[HSE06] Ag3SSe3V(10-11) surface (space group R3m), outermost layer a half-occupied layer of Ag, subsurface 2 Se, from the bulk band edges: conduction band minimum below the vacuum level = 3.2 eV
[r²SCAN] La3BiO6 (space group R-3), (21-34) surface, ending in LaO2 over La, from the bulk band edges: conduction band minimum below the vacuum level = 0.6 eV
[r²SCAN] F6SrZn2(10-10) surface (space group P-31m), outermost layer 2 F, subsurface Zn, from the bulk band edges: conduction band minimum below the vacuum level = 2.7 eV
[r2SCAN+U] Ag2Ni2O6Te(001) surface (space group C2/m), outermost layer a half-occupied layer of Ag, subsurface 3 O, from the bulk band edges: conduction band minimum below the vacuum level = 2.8 eV
[r²SCAN] Al4O15Sr6Y2(001) surface (space group C2), outermost layer a half-occupied layer of Sr, subsurface O, from the bulk band edges: conduction band minimum below the vacuum level = -0.8 eV
[HSE06] dittmarite-type NH4CoPO4·H2O(010) surface, outermost layer 2 H, subsurface N, 2 H and O, from the bulk band edges: conduction band minimum below the vacuum level = -0.7 eV
[HSE06] MnCN2 (space group R-3m), (11-20) surface, ending in MnCN2 over MnCN2, from the bulk band edges: conduction band minimum below the vacuum level = 1.8 eV
[HSE06] As2Ni2O8Sr(01-12) surface (space group R-3), outermost layer O, subsurface Ni, from the bulk band edges: conduction band minimum below the vacuum level = 3.1 eV
[HSE06] SSn(001) surface (space group Cmcm), outermost layer SSn, subsurface SSn, from the bulk band edges: conduction band minimum below the vacuum level = 3.9 eV [expt.: SSn (Pnma): electron affinity 3.65 eV (single crystal, 300 K, XPS and IPES)]
[HSE06] F3La(010) surface (space group Pmmn), outermost layer a half-occupied layer of F, subsurface LaF, from the bulk band edges: conduction band minimum below the vacuum level = 1.0 eV
[HSE06] CaF2 (space group Pnma), (001) surface, ending in F over Ca, from the bulk band edges: conduction band minimum below the vacuum level = -0.9 eV
[r²SCAN] Hf7O16Ti(01-1) surface (space group P-1), outermost layer 2 O, subsurface 2 O and HfTiO2, from the bulk band edges: conduction band minimum below the vacuum level = 3.3 eV
[r2SCAN+U] ScCrO3 (space group Pnma), (121) surface, ending in O over 2 O, O, O, Sc and Sc, from the bulk band edges: conduction band minimum below the vacuum level = 3.3 eV
[HSE06] AlCrLa3S7(001) surface (space group P21), outermost layer S, subsurface S and La, from the bulk band edges: conduction band minimum below the vacuum level = 3.4 eV
[r²SCAN] KAsOF4 (space group P21/c), (001) surface, ending in 2 F over KF, from the bulk band edges: conduction band minimum below the vacuum level = 2.6 eV
[HSE06] Ba2FeTaO6 (space group Fm-3m), (111) surface, ending in half a plane of Fe over BaO3, from the bulk band edges: conduction band minimum below the vacuum level = 1.5 eV
[r²SCAN] Gd2O7Si2(10-1) surface (space group P21/c), outermost layer O, subsurface O, O and O, from the bulk band edges: conduction band minimum below the vacuum level = 3.1 eV
[HSE06] AgBSe2(01-1) surface (space group P-1), outermost layer Se, subsurface Ag, from the bulk band edges: conduction band minimum below the vacuum level = 3.7 eV
[r²SCAN] alpha-F4OU(11-20) surface, outermost layer F, subsurface UOF2, from the bulk band edges: conduction band minimum below the vacuum level = 7.5 eV
[HSE06] AlCu2InS3Se(100) surface (space group P1), outermost layer Cu, subsurface S, from the bulk band edges: conduction band minimum below the vacuum level = 4.2 eV
[r²SCAN] CaGeO3 perovskite (space group Pnma), (010) surface, ending in CaO over O, from the bulk band edges: conduction band minimum below the vacuum level = 1.5 eV
[HSE06] AlBa3FO4(100) surface (space group Pnma), outermost layer O (out of OF), subsurface F (out of OF), 2 Ba, Al, 2 O, Ba, O, O, Ba, 2 O, Al, 2 Ba, OF, OF and 2 Ba, from the bulk band edges: conduction band minimum below the vacuum level = -0.4 eV
[HSE06] Ba2GeS4(001) surface (space group Pnma), outermost layer Ba, subsurface 2 S, from the bulk band edges: conduction band minimum below the vacuum level = 1.8 eV
[r²SCAN] Cu2O4Y(110) surface (space group I41/a), outermost layer O, subsurface Y, from the bulk band edges: conduction band minimum below the vacuum level = 4.8 eV
[r²SCAN] barium tetragermanate-type BaO9Si4(10-10) surface (space group P321), outermost layer 2 O, subsurface O, from the bulk band edges: conduction band minimum below the vacuum level = 2.5 eV
[r²SCAN] Rb2UO2Cl4·2H2O(001) surface (space group P-1), outermost layer H (out of ClH), subsurface OH, Cl (out of ClH) and Rb, from the bulk band edges: conduction band minimum below the vacuum level = 5.2 eV
[HSE06] Ba2F2Mn2OSe2(101) surface (space group I4/mmm), outermost layer Ba, subsurface F, from the bulk band edges: conduction band minimum below the vacuum level = 0.6 eV
[r2SCAN+rVV10] Cd4Se3Te(001) surface (space group Pmm2), outermost layer a half-occupied layer of Cd, subsurface 2 Se, from the bulk band edges: conduction band minimum below the vacuum level = 4.6 eV
[HSE06] C14H28CoN2O12 (space group P-1), (101) surface, ending in H (out of 3 H) over H (out of C2H), O (out of C2O), H3O2 (out of H5NO2) and HO, from the bulk band edges: conduction band minimum below the vacuum level = 3.5 eV
[r2SCAN+rVV10] S3Sn2Tl2(110) surface (space group C2/c), outermost layer Tl, subsurface S, from the bulk band edges: conduction band minimum below the vacuum level = 3.6 eV
[HSE06] vacancy-ordered double perovskite Cl6Cs2Te(331) surface, outermost layer 2 Cl (out of CsCl3), subsurface CsCl (out of CsCl3) and Te, from the bulk band edges: conduction band minimum below the vacuum level = 3.6 eV
[r2SCAN+U] Ba2NiF6 (space group I4/mmm), (101) surface, ending in half a plane of F over Ba, from the bulk band edges: conduction band minimum below the vacuum level = 2.2 eV